{"formula": "Cu2AlGaO4", "sg": "P-3m1", "xc": "PBEsol", "computed lowest direct band-gap energy E_dir [eV]": 2.115}
{"formula": "TaW3S8", "sg": "Pmm2, no. 25", "xc": "r²SCAN+D3(BJ)", "a-axis length [Å]": 3.210, "cell length b [Å]": 12.27, "c-axis lattice parameter [Å]": 5.566, "crystal density [g/cm³]": 7.494, "mean nearest-neighbor separation [Å]": 2.413, "shortest S nearest-neighbour distance [Å]": 2.407}
{"formula": "PbGeSi10", "sg": "Cm, no. 8", "xc": "r²SCAN", "cell volume per atom [Å³/atom]": 21.6}
{"formula": "GeBi2SeTe3", "sg": "Imm2, no. 44", "xc": "AM05", "formation energy [eV per atom]": -0.09}
{"formula": "Ga3AlN2As2", "sg": "Cmm2, no. 35", "case": "(001) biaxial strain, ε = +1%", "xc": "PBEsol", "a-axis length [Å]": 7.184, "cell length b [Å]": 7.261, "c-axis lattice parameter [Å]": 5.013, "crystal density [g/cm³]": 5.258, "mean nearest-neighbor separation [Å]": 2.107, "shortest N nearest-neighbour distance [Å]": 1.964}
{"formula": "LaSbRu2O6", "sg": "R32, no. 155", "xc": "PBEsol", "formation energy [eV per atom]": -1.58}
{"formula": "TaMo3S6Se2", "sg": "Pm, no. 6", "case": "+2% (001) biaxial strain, out-of-plane dimension fixed", "xc": "PBE+D3(BJ)", "remark": "doubtful", "DOS near E_F (about ±0.4 eV) [states/eV per atom]": 0.246}
{"formula": "Ge15Si", "sg": "Pm, no. 6", "xc": "PBEsol", "a-axis length [Å]": 6.919, "cell length b [Å]": 4.009, "c-axis lattice parameter [Å]": 13.12, "crystal density [g/cm³]": 5.101, "mean nearest-neighbor separation [Å]": 2.446, "conventional unit-cell parameter β [°]": 90.01}
{"formula": "NaNbO3", "sg": "R3c", "xc": "PBE", "remark": "doubtful: it includes the strain energy of another functional's geometry", "relative energy vs. the Pm-3m polymorph [meV/atom]": -25.65}
{"formula": "ZrSnHf2Si2O12", "sg": "C2, no. 5", "case": "-2% uniaxial deformation along [010]", "xc": "PBE", "computed lowest direct band-gap energy E_dir [eV]": 4.151}
{"formula": "ScNbH2", "sg": "Pmmm", "case": "+1.6% uniaxial strain along [100]", "xc": "RPBE", "DOS near E_F (about ±0.2 eV) [states/eV per atom]": 0.470, "mean magnitude of the group velocity on the Fermi surface [10⁵ m/s]": 3.114}
{"formula": "SrPbTi2O6", "sg": "P4/mmm, no. 123", "case": "(001) biaxial strain, ε = +1.2%", "xc": "r²SCAN", "cell volume per atom [Å³/atom]": 12.2}
{"formula": "HgCdS2", "sg": "P3m1", "case": "on the lattice of HgZnS2", "xc": "HSE06", "computed E_g [eV]": 1.35}
{"formula": "PtPdSi", "sg": "F-43m", "xc": "RPBE", "DOS near E_F (about ±0.4 eV) [states/eV per atom]": 0.415}
{"formula": "B20 CoSi", "case": "(111) biaxial strain, ε = +1.6%", "xc": "PBEsol", "strain energy [meV/atom]": 7.314, "avg. in-plane stress (+ = tension) [GPa]": 6.907}
{"formula": "Ga4PAsSb2", "sg": "I-4, no. 82", "xc": "r²SCAN", "remark": "doubtful", "effective mass of electrons [m_0]": 0.16}
{"formula": "NaLiMn2S4", "sg": "Pm", "case": "-3% biaxial strain in the (001) plane", "xc": "PBE", "DOS near E_F (about ±0.2 eV) [states/eV per atom]": 0.452, "spin polarization near E_F [%]": 99.99, "maximum site-projected spin moment [μB]": 3.711, "strain energy [meV/atom]": 6.572, "avg. in-plane stress (+ = tension) [GPa]": -1.712}
{"formula": "HfSeTe", "sg": "P2/m, no. 10", "case": "uniaxial [100] strain of +2.4%, laterally clamped", "xc": "MACE-MPA-0+D3(BJ) (machine-learned potential)", "strain energy [meV/atom]": 1.642, "uniaxial tensile stress (negative in compression) [GPa]": 0.776}
{"formula": "AgAsO3", "sg": "R3m", "xc": "PBEsol", "crystal density [g/cm³]": 5.485, "mean nearest-neighbor separation [Å]": 1.818, "a-axis length [Å]": 5.658, "⟨d_NN⟩ (As site, 3-fold coordination) [Å]": 1.671}
{"formula": "Pt4S3Se3Te2", "sg": "Pm, no. 6", "case": "+1.5% uniaxial deformation along [100]", "xc": "PBE+D3(BJ)", "largest Te–ligand distance in the first coordination shell [Å]": 2.671, "mean transverse normal strain [%]": -0.244}
{"formula": "LiAgB2Si2", "sg": "P-3m1, no. 164", "xc": "TPSS", "computed E_g [eV]": 0.00}
{"formula": "smithsonite (ZnCO3)", "xc": "r²SCAN", "harmonic mean of the directional hole effective masses [m_0]": 1.680}
{"formula": "H4MgO2BrCl", "sg": "Cm", "xc": "PBE", "effective mass of electrons [m_0]": 0.40}
{"formula": "SrLa2TiO6", "sg": "R32, no. 155", "xc": "r²SCAN0", "computed E_g [eV]": 4.58}